First-principles data

Compound, Space group, System, Theory, Remark, Electron effective mass m* [m0], observed
GaAl2N3, P3m1, "-3% biaxial strain in the (0001) plane, other dimensions held", GLLB-SC, -, 0.34, -
Al3As2Sb, P3m1, -, rSCAN, -, 0.33, -
LaHfNO2, I2_12_12_1, -, r2SCAN meta-GGA, -, 0.66, -
P-aurous bromide, -, -2.4% biaxial strain in the (001) plane, r2SCAN+D3(BJ), -, 0.60, -
alpha-NaAlO2, R-3m, -1% uniaxial strain along [1-100], DFT (PBEsol), -, 0.39, -
β-quartz silicon(IV) oxide, -, +1.2% shear strain between [0001] and [11-20], DFT (PBEsol), -, 0.52, "SiO2 (amorphous): electron mass = 0.5 m_e (film, tunnelling effective mass, thermally grown thin oxide, Fowler-Nordheim tunnelling)"
LiFeS2O8, C2/m, -, DFT (PBE), doubtful, 3.30, -
GePtF6, R-3m, -, GLLB-SC, -, 1.73, -
GeTi3O8, P2/m, -, optB88-vdW, -, 0.77, -
SiMoN2H4, Amm2, -, DFT-LDA, -, 1.69, -
KNaSbNbO6, F-43m, +3% biaxial strain in the (110) plane, DFT (PBEsol), doubtful, 0.33, -
ZrGeO4 (zirconium orthogermanate), P-4m2, -, DFT (PBEsol), -, 0.26, -
BaPbZr2O6, P4/mmm, -, DFT (PBEsol), -, 0.91, -
ordered Mg2Cd0.5Zn0.5As2, Pm, -, DFT (PBE), doubtful, 0.20, -
ordered Sn0.5Si0.5O2, C2, +0.5% uniaxial strain along [010], DFT (PBE), -, 0.64, -
CdTe2, Pa-3, -, DFT (PBEsol), -, 0.22, -